DFT results

gaseous V(NtBu)Cl3⁺, doublet, cation of: (tert-butylimido)trichlorovanadium | ωB97X-D3(BJ) (remark: the ion is at best metastable) | Hirshfeld charge on the V atom: 0.44 e | Hirshfeld charge on the tert-butylimido ligand: 0.44 e | least positive Hirshfeld charge on one Cl atom: 0.01 e | most positive Hirshfeld charge on one Cl atom: 0.07 e | Hirshfeld spin population on the V atom: -0.03 | Hirshfeld spin population on the tert-butylimido ligand: 0.84